Computed values

Crystal & Space group & Case & Method & Remark & Result \\
\hline
VSr3N3 & #63 & neutral vanadium vacancy (Vac_V), 28 atoms per supercell, pure elements as reference & GAM & doubtful: it includes the strain energy of another functional's geometry & defect formation enthalpy ΔH_f 5.67 eV \\
(11-20)-oriented Pb3SSe2 surface & #164 & 4.3 Å thin film & optB86b-vdW & - & electron affinity χ 3.37 eV \\